Simulation summary

Calculations on a PKA on the P sublattice of cubic gallium phosphide (space group F-43m) (PKA coordinated by 4 Ga, 144-atom supercell, 0 K, recoil direction [0.32 -0.48 1], 26° from the direction to a bonded neighbor, impact parameter 1.0 Å with the Ga atom 2.1 Å ahead, single trajectory, PKA energy 39.1 eV) with r2SCAN molecular dynamics (remark: may be off, as a trajectory didn't conserve energy well) yield a recoil atom displacement after 433.76 fs of 7.28 angstrom, a recoil atom displacement after 653.52 fs of 6.64 angstrom, a recoil atom displacement after 976.95 fs of 6.60 angstrom and a recoil atom displacement after 1467.4 fs of 6.91 angstrom. Calculations on a PKA on the O sublattice of IGZO (layered Ga/Zn-ordered structure (b < a < c), PKA bonded to 2 Ga and 2 Zn, 182-atom supercell, 0 K, recoil about 3° off a bond axis, directed away from that neighbour, 62° from aiming at any bonded neighbour, 102° from the c axis, passing 1.0 Å from the O atom 4.2 Å ahead, one trajectory after a 15.7 eV recoil) with r2SCAN molecular dynamics (remark: may be off, as a trajectory didn't conserve energy well) yield a recoil atom displacement after 313.59 fs of 3.55 angstrom and a recoil atom displacement after 467.34 fs of 3.83 angstrom. Calculations on a PKA on the In sublattice of cubic indium phosphide (space group F-43m) (E_PKA = 11.9 eV, single run, coordination 4 P, 144-atom box, 0 K, recoil angle ≈3° to [111] and 3° to a PKA-to-neighbor bond vector, impact parameter b = 0.1 Å for P 2.5 Å ahead) with r2SCAN molecular dynamics yield a recoil atom displacement after 834.96 fs of 4.21 angstrom. With r2SCAN molecular dynamics, we obtain for a PKA on the Se sublattice of tungsten diselenide (2H, bonded to 3 W, 150 atoms at 0 K, r2SCAN+rVV10 lattice, kick [0.8 -1 0.2 -0.14], 60° off bond, 1.5 Å impact parameter with the Se atom 3.0 Å ahead, one run after a 15.7 eV kick) (remark: may be off, as a trajectory didn't conserve energy well) a recoil atom displacement after 697.46 fs of 4.21 angstrom and a recoil atom displacement after 1042.46 fs of 4.93 angstrom.